We ran LC-ωPBE-D3(BJ)/SMD//B3LYP-D4 on acid attack by aqueous H3O⁺ on the silicon nitride model cluster Si(OH)3-NHSiH3 with hydrolysis of its Si–N bond (explicit solvation by 3 further H2O, 1 mol dm⁻³ etchant, by an associative mechanism) (remark: this method missed its lab check) and found that its Gibbs free energy of association of the separated reactants into the reactant complex at 25 °C is 27.8 kJ mol⁻¹, its ΔG_TS1 relative to the sum of the isolated reactants (Si–O bond making, T = 25 °C) is 42.6 kJ mol⁻¹, its Gibbs free energy of the first intermediate (adduct) relative to the separated reactants at 25 °C is 25.2 kJ mol⁻¹, its ΔG(IM2) relative to isolated reactants (adduct, T = 25 °C) is 38.8 kJ mol⁻¹, its Gibbs free energy change from the isolated reactants to transition state 3 (silicon–nitrogen bond scission) at 25 °C is 47.5 kJ mol⁻¹ and its free energy of the product complex with respect to the isolated reactants at 25 °C is -23.3 kJ mol⁻¹.
We ran DFT (r2SCAN) on the N interstitial in argutite (GeO2) (in the most stable geometry along its diffusion pathway) (remark: not checked against measurements) and found that its charge-state -1 relaxation volume, Fermi level pinned to the valence band edge is 14.5 Å^3 and its relaxation volume in charge state -1 with the Fermi level at the conduction band minimum is 6.2 Å^3.
When the fragmentation of an isolated SiH2(OSiH3) molecule into SiH2⁻ and SiH3O upon electron attachment is calculated with ωB97M-V//ωB97X-D3(BJ) (remark: not checked against measurements), the thermochemical threshold at 0 K is 3.34 eV.
When Mn incorporated on the Si sublattice in β-N4Si3 (space group P6_3/m) (charge -2, spin 5/2, about Cs symmetry, nucleus: N with 2 Si at 1.65 Å and 1 Mn at 1.98 Å, 1.98 Å from the atom with the most spin) is calculated with hybrid DFT (HSE06), the ¹⁴N Fermi contact hyperfine constant is 0.95 MHz, the ¹⁴N anisotropic hyperfine constant b (A∥ = a + 2b) is 0.35 MHz, the C_Q(¹⁴N) is 1.46 MHz, the quadrupolar asymmetry parameter η_Q is 0.87, the spin density integrated over the atom's Voronoi cell is 0.080 electrons and the s-projected spin magnetization within the atom's PAW sphere is 0.001 electrons.
When La incorporated on the Zr sublattice in ordered Hf0.5Zr0.5O2 (space group Pc) (polar orthorhombic phase, Hf and Zr in alternate (001) planes, charge 0, spin 1/2, about C1 symmetry, nucleus: O with 2 Zr at 2.03 to 2.18 Å and 1 Hf at 2.13 Å, 4.56 Å from the atom with the most spin) is calculated with DD-PBE0 on HSE06 geometries (remark: a lower, rearranged state exists), the a_iso(¹⁷O) is -2.29 MHz, the ¹⁷O anisotropic HFCC A_aniso (A∥ = A_iso + 2A_aniso) is -3.06 MHz, the nuclear quadrupole coupling constant of ¹⁷O is 1.38 MHz and the spin density integrated over the atom's Voronoi cell is 0.017 electrons.
We ran scalar-relativistic MP2 on the isolated neutral Ni–Hg diatomic system (lowest electronic state found, unrestricted calculation) (remark: less sure, as one determinant describes the pair poorly; unlike r2SCAN's) and found that its net number of unpaired electrons at 1.8 Å is 2.
When the gas-phase abstraction Pt(CH3)2(cod) + H → Pt(cyclo[CH2CH2CHCHCH2CHCHCH])(CH3)2 + H2 (cod: 1,5-cyclooctadiene) is calculated with ωB97X-D3(BJ), the partial atomic charge (Hirshfeld) on Pt in product 1 is 0.35 e, the bond length d_H-H (new bond in product 2) is 0.76 angstrom and the Mayer bond order of the new H-H bond in the second product is 1.00.
When the bond-breaking step that turns adsorbed HCO into adsorbed CO plus hydrogen adatom on Al/Sc-terminated Al3Sc(111) is calculated with rev-vdW-DF2 (remark: this method missed its lab check), the activation energy (E_a) relative to the adsorbed reactant state is 0.90 eV.
We ran rev-vdW-DF2 on the band of the bend of NH bonded to two Si (one mode per cell) at the reacting site after the step N-H* + SiMe3(NMe2) → N-SiMe3* + HNMe2 on α-cristobalite SiO2(101) with a surface NH2 density of 4.9 nm⁻² (cell area 1.6 nm²) (remark: such values missed their lab check in r2SCAN+rVV10; one of several forms of this termination; the product may have lower forms) and found that its ω_harm is 1196 cm⁻¹.
When the reaction Ni(tmeda)Cl2(g) + [Al(CH3)3]2(g) → Ni(s) + 2 Al(CH3)2Cl(g) + tmeda(g) + C2H2(g) + 2 H2(g) (tmeda: tetramethylethylenediamine) is calculated with ωB97M(2) with measured sublimation enthalpies (remark: the same calculation in ωB97M-V missed its lab check), the enthalpy of reaction at 298 K is 2.78 eV.
When the reaction Ir(CH2CHCH2)(CO)3* + H* → Ir(CO)3* + CH3CHCH2* on Ir(111) is calculated with rev-vdW-DF2 (remark: the saddle is only one stage's, and another may be higher; a lower path, on which other bonds change too, may exist; the barrier may be far too high, as the path may not begin at the reactant's lowest pose; DFT didn't follow the whole path), the length of the breaking Ir-C bond in the transition state is 3.23 angstrom, the length of the forming C-H bond in the transition state is 1.11 angstrom, the modulus of the imaginary harmonic frequency of the transition structure on a rigid slab is 49 cm⁻¹, the Bader charge on the adsorbate in the transition state (net) is -0.35 e and the ZPE correction to the forward barrier is 0.01 eV.
When H incorporated on the O sublattice in cubic O3SrTi (Δμ_i = 0 for all elements, relative to the elemental phases) is calculated with r2SCAN with HSE06 band edges (remark: not checked against measurements), the ΔH_f (E_F = E_VBM + E_g/2) is 2.79 eV and the lowest-formation-energy charge state at midgap is 1 e.
When an O atom (bonded to 2 In, 1 Ga and 1 Zn; 2.28 Å from the defect) at an O vacancy (charge 0; the missing O was bonded to 2 In and 2 Ga; nearest metals Ga at 1.5 Å, Ga at 1.9 Å, In at 2.4 Å, In at 2.5 Å and Zn at 3.5 Å) in a-InGaZnO (In:Ga:Zn = 4:2:3) is calculated with DFT (r2SCAN) (remark: not checked against measurements; a learned potential made the glass; it may ionize in a larger cell; with the core hole its sign may differ), the ΔE_B(O 1s, initial state) with respect to the pristine-film O average is 0.34 eV and the initial-state O 1s core-level shift (CLS) from the same atom's binding energy in the pristine structure is 0.21 eV.
We ran harmonic transition-state theory on RPBE//rev-vdW-DF2 on surface decomposition of RuCl4* to RuCl3* + Cl* on the Al termination of RuAl(100) (remark: a bond is so stretched that an adsorbate may be little more than its pieces) and found that its log₁₀(k_−1/s⁻¹), reverse step, per site with θ = 1 for each reacting adsorbate, T = 300 °C is 3.3.
We ran HSE06 on r2SCAN geometries on a Ga atom (bonded to 4 O; 3.84 Å from the defect) at an O vacancy (charge +2; the missing O was bonded to 2 In and 2 Zn; nearest metals Zn at 1.7 Å, In at 2.6 Å, Ga at 3.0 Å, Zn at 3.1 Å and Zn at 3.2 Å) in a-InGaZnO (In:Ga:Zn = 1:1:2) (remark: such values missed their lab check; a learned potential made the glass; includes a lasting rearrangement of the glass) and found that its quadrupole interaction constant C_Q of the ⁷¹Ga nucleus is -24.3 MHz.
We ran DFT (r2SCAN) on an O atom (bonded to 4 In; 3.29 Å from the defect) at an O vacancy holding two H (charge +2; as one H on metal and a hydroxyl; the missing O was bonded to 4 In; nearest metals In at 2.1 Å, In at 2.5 Å, In at 2.8 Å, In at 2.9 Å and In at 3.5 Å) in amorphous In2O3 (remark: such values missed their lab check; a learned potential made the glass) and found that its ¹⁷O QCC (C_Q) is -2.25 MHz and its η_Q is 0.41.
We ran r2SCAN+rVV10//rev-vdW-DF2 on the sublimation 1/4 Zn4(C2H7N2)4(Et)4(s) → ZnC4H12N2(g) (C2H7N2 has SMILES CN(C)[NH-]) (molecular solid crystallizing in P21/c, primitive cell containing 4 formula units) (remark: the same calculation in rev-vdW-DF2 missed its lab check on differences between like compounds) and found that its magnitude of the static lattice energy (vibrations neglected) is 184.1 kJ mol⁻¹ and its ΔH_subl at 298 K (est., static energy less 2RT) is 179.1 kJ mol⁻¹.
When WSF4(s) → WSF4(g) (chain structure, space group Pca21, 8 formula units per primitive cell) is calculated with r2SCAN-D4//rev-vdW-DF2 (remark: the same calculation in rev-vdW-DF2 missed its lab check on differences between like compounds), the magnitude of the static lattice energy (vibrations neglected) is 74.6 kJ mol⁻¹, the enthalpy change on sublimation at 298 K is 70.0 kJ mol⁻¹ and the D4 London dispersion contribution to the sublimation energy (no vibrations) is 25.6 kJ mol⁻¹.
We ran r2SCAN-D4//ωB97X-D3(BJ) on the gas-phase dissociation GaH2(NHMe) → GaH(NHMe) + H (remark: not checked against measurements) and found that its 0 K bond dissociation energy is 3.37 eV.
When the gas-phase dissociation InCl2(OPh)⁺ → InCl(OPh) + Cl⁺ is calculated with ωB97M-V//ωB97X-D3(BJ) (remark: not checked against measurements), the E_diss at 0 K is 8.79 eV.
We ran ωB97M-V//ωB97X-D3(BJ) on the gas-phase dissociative electron attachment e⁻ + CrOF3 → CrF3 + O⁻ (remark: not checked against measurements; unsure, as CCSD(T) disagrees) and found that its thermochemical threshold at 0 K is 1.94 eV.
We ran rev-vdW-DF2 on Ti(C2H5)F3 adsorbed on Al-terminated γ-TiAl(110) and found that its shortest Ti_ads–Ti_surf distance is 2.69 angstrom, its nearest surface Al distance from adsorbate Ti is 2.74 angstrom, its nearest surface Al distance from adsorbate C is 2.29 angstrom, its nearest surface Al distance from adsorbate F is 1.85 angstrom, its max. Ti-C bond length (adsorbate) is 2.60 angstrom and its intra-adsorbate C–C bond length is 1.54 angstrom.
We ran DFT (r2SCAN) on an O vacancy near the interface of orthorhombic HfO2(100) on amorphous SiO2 (0.3 Å into the orthorhombic HfO2 from interface 1, total charge +1, reaction: H in the O vacancy → the vacancy + H on a nearby anion) (remark: one path at one site in one model; only H's modes are counted; not checked against measurements) and found that its ΔZPE of the forward barrier for H is -0.112 eV, its zero-point energy correction to the forward activation energy, with deuterium is -0.079 eV, its zero-point energy correction to the reverse barrier for hydrogen is -0.170 eV, its ΔZPE‡_rev (D) is -0.120 eV, its zero-point energy correction to the reaction energy, with hydrogen is 0.058 eV and its reaction ZPE change, products minus reactants, with D is 0.041 eV.
When the reaction O-H* + Hf(NMe2)4 → O-Hf(NMe2)3* + HNMe2 (Hf(NMe2)4 = tetrakis(dimethylamido)hafnium) at a full inhibitor layer of acetic acid (bound by AcOH + OH* → C2H3O2* + H2O; 5.4 per nm²), less one molecule per cell, on a-Al2O3 with an OH site density of 7.2 sites/nm² (1.11 nm² supercell) is calculated with ωB97M-V//r2SCAN+rVV10 (remark: not checked against measurements; one patch of a glass that a learned potential made; the reference layer relaxed to a lower form; the slab has a lower form), the overall reaction energy, separated reactants to separated products is -0.07 eV.
We ran rev-vdW-DF2 on the AlH dissociation step on Al-terminated Al3Ti(110) (AlH(a) → Al(a) + H(a)) and found that its length of the breaking Al-H bond in the transition state is 2.56 angstrom, its modulus of the imaginary harmonic frequency of the transition structure on a rigid slab is 345 cm⁻¹, its Bader charge on the adsorbate in the transition state (net) is -0.54 e and its ZPE correction to the forward barrier is -0.04 eV.
When NH2* on Al/Rh-terminated RhAl(110) is calculated with rev-vdW-DF2 (remark: this method missed its lab check), the E_f (vs. NH3(g), H2(g)) is -0.51 eV.
When the reaction CH3NCH2* → CH2NCH2* + H* on Ni/Si-terminated NiSi(111) is calculated with r2SCAN+rVV10//rev-vdW-DF2 (remark: not checked against measurements), the energy of reaction with all species adsorbed separately is -0.18 eV.
When the Σ99 (771)[1-10] symmetric tilt grain boundary in diamond-cubic Ge is calculated with hybrid DFT (HSE06) (remark: not checked against measurements; a lower structure may exist; may depend on the cell's size), the specific grain boundary energy is 0.428 J/m2.
When the reaction RuOBr(g) + e⁻ → RuO(g) + Br⁻(g) is calculated with PBE0-D3(BJ)//ωB97X-D3(BJ) (remark: not checked against measurements; a ground state's spin is unsure), the thermochemical threshold at 0 K is -0.16 eV.
When a freestanding 1.84-nm-thick (110)-oriented thin film of Al2Cu (space group I4/mcm) (17 atomic planes, both surfaces truncated at the Al plane 1.35 Å above the next Al plane, ordered array of 4.9 F adatoms per nm² on the upper surface) is calculated with RPBE on rescaled r2SCAN geometries (remark: not checked against measurements), the adsorption energy per F atom relative to ½ F2 (negative = bound, no ZPE) is -4.35 eV.
We ran optB88-vdW//rev-vdW-DF2 on the surface reaction BH_ad → B_ad + H_ad on Mo(110) in the presence of 8.9 preadsorbed Cl per nm² (surface cell area 1.12 nm²) (remark: not checked against measurements; the surface itself rearranges; the layer rearranges into a higher form than its reference, and a lower one may exist; an adsorbed atom has sunk below the surface) and found that its energy of reaction with all species adsorbed separately is 0.28 eV.
When a Zn atom (bonded to 4 O; 2.63 Å from the defect) at an O vacancy (charge +2; the missing O was bonded to 2 In, 1 Ga and 1 Zn; nearest metals Ga at 2.1 Å, In at 2.4 Å, Zn at 2.6 Å, In at 2.8 Å and Zn at 3.2 Å) in InGaZnO4 with an amorphous structure is calculated with LAK on r2SCAN geometries (remark: such values missed their lab check; a learned potential made the glass; includes a lasting rearrangement of the glass), the ⁶⁷Zn NQCC (C_Q) is 29.3 MHz.